At the r2SCAN+D4 level, LiEuPSe4 [Ama2] shows a V/N of 25.4 A^3/atom.